First-principles data

| Formula | System | Theory | Remark | Result |
|---|---|---|---|---|
| isolated He⁰–Ba⁰ atom pair | most stable electronic state found, E = 0 for the dissociated atoms | scalar-relativistic PBE0 | not checked against measurements | interatomic potential energy U(r) at r = 3.75 Å 0.054 eV; interatomic potential energy U(r) at r = 4 Å 0.032 eV |
| an isolated pair of neutral Mg and Au atoms | lowest electronic state found, relative to the separate atoms | scalar-relativistic r2SCAN | not checked against measurements | interatomic potential energy U(r) at r = 0.6 Å 781.0 eV; interatomic potential energy U(r) at r = 0.7 Å 461.6 eV; interatomic potential energy U(r) at r = 0.8 Å 284.9 eV; interatomic potential energy U(r) at r = 0.9 Å 180.7 eV; interatomic potential energy U(r) at r = 1 Å 116.7 eV; interatomic potential energy U(r) at r = 1.1 Å 75.14 eV |
| isolated I⁰–Os⁰ atom pair | most stable electronic state found, E = 0 for the dissociated atoms | scalar-relativistic CCSD(T) | not checked against measurements | interatomic potential energy U(r) at r = 1.1 Å 210.8 eV |
| isolated Na⁰–Sn⁰ atom pair | most stable electronic state found, E = 0 for the dissociated atoms | scalar-relativistic MP2 | not checked against measurements | interatomic potential energy U(r) at r = 1.2 Å 40.15 eV; interatomic potential energy U(r) at r = 1.3 Å 26.63 eV; interatomic potential energy U(r) at r = 1.4 Å 18.06 eV; interatomic potential energy U(r) at r = 1.5 Å 12.45 eV; interatomic potential energy U(r) at r = 1.6 Å 8.638 eV; interatomic potential energy U(r) at r = 1.8 Å 3.986 eV |
| isolated K⁰–Re⁰ atom pair | most stable electronic state found, E = 0 for the dissociated atoms | scalar-relativistic LDA | not checked against measurements; lacks spin-orbit coupling, which matters here | interatomic potential energy U(r) at r = 2.8 Å -0.809 eV |
| isolated Al⁰–Ca⁰ atom pair | most stable electronic state found, E = 0 for the dissociated atoms | scalar-relativistic CCSD(T) | not checked against measurements | interatomic potential energy U(r) at r = 0.5 Å 632.8 eV; interatomic potential energy U(r) at r = 0.6 Å 372.7 eV; interatomic potential energy U(r) at r = 0.7 Å 239.8 eV; interatomic potential energy U(r) at r = 0.8 Å 165.1 eV; interatomic potential energy U(r) at r = 0.9 Å 116.5 eV; interatomic potential energy U(r) at r = 1 Å 80.75 eV |
| isolated Cd⁰–Hf⁰ atom pair | most stable electronic state found, E = 0 for the dissociated atoms | scalar-relativistic CCSD(T) | not checked against measurements | interatomic potential energy U(r) at r = 0.45 Å 5354.7 eV; interatomic potential energy U(r) at r = 0.9 Å 406.7 eV; interatomic potential energy U(r) at r = 1 Å 252.1 eV |
| an isolated pair of neutral Fe and Zr atoms | lowest electronic state found, relative to the separate atoms | scalar-relativistic CCSD(T) | not checked against measurements | interatomic potential energy U(r) at r = 0.35 Å 4627.0 eV; interatomic potential energy U(r) at r = 0.4 Å 3217.0 eV; interatomic potential energy U(r) at r = 0.45 Å 2308.4 eV; interatomic potential energy U(r) at r = 0.5 Å 1684.8 eV; interatomic potential energy U(r) at r = 0.6 Å 947.7 eV; interatomic potential energy U(r) at r = 0.7 Å 527.6 eV |
| an isolated pair of neutral V and W atoms | lowest electronic state found, relative to the separate atoms | scalar-relativistic PBE0 | not checked against measurements; lacks spin-orbit coupling, which matters here | interatomic potential energy U(r) at r = 1.6 Å 1.189 eV; interatomic potential energy U(r) at r = 1.8 Å -1.528 eV; interatomic potential energy U(r) at r = 2 Å -2.034 eV |
| an isolated pair of neutral Hf and Ta atoms | lowest electronic state found, relative to the separate atoms | scalar-relativistic ωB97M-V | not checked against measurements; lacks spin-orbit coupling, which matters here | interatomic potential energy U(r) at r = 1.1 Å 155.0 eV; interatomic potential energy U(r) at r = 1.2 Å 94.98 eV; interatomic potential energy U(r) at r = 1.3 Å 58.22 eV; interatomic potential energy U(r) at r = 1.4 Å 35.07 eV; interatomic potential energy U(r) at r = 1.5 Å 20.65 eV; interatomic potential energy U(r) at r = 1.6 Å 11.81 eV |
| isolated P⁰–Ni⁰ atom pair | most stable electronic state found, E = 0 for the dissociated atoms | scalar-relativistic LDA | not checked against measurements | interatomic potential energy U(r) at r = 1.8 Å -3.984 eV |
| an isolated pair of neutral S and Pd atoms | lowest electronic state found, relative to the separate atoms | scalar-relativistic Hartree-Fock | not checked against measurements | interatomic potential energy U(r) at r = 1.2 Å 39.91 eV; interatomic potential energy U(r) at r = 1.3 Å 24.96 eV; interatomic potential energy U(r) at r = 1.4 Å 15.40 eV; interatomic potential energy U(r) at r = 1.5 Å 9.214 eV; interatomic potential energy U(r) at r = 1.6 Å 5.201 eV; interatomic potential energy U(r) at r = 1.8 Å 1.051 eV |